Simulation summary

formula	space group	theory	bulk modulus [GPa]
ScYAlN3	P3m1	PBEsol	203
monoclinic Ru4PdNi3Si4	Pm, No. 6	PET-OMat-S (machine-learned potential)	211